amorphous InGaZnO4, O atom (bonded to 1 In, 1 Ga and 2 Zn; 3.53 Å from the defect) at an O vacancy holding one H (charge +1; as H on metal; the missing O was bonded to 1 In, 1 Ga and 1 Zn; nearest metals Ga at 2.0 Å, Zn at 2.0 Å, In at 2.5 Å, Zn at 3.2 Å and In at 3.4 Å) by HSE06 on r2SCAN geometries (remark: such values missed their lab check; a learned potential made the glass) → ¹⁷O QCC (C_Q) -2.33 MHz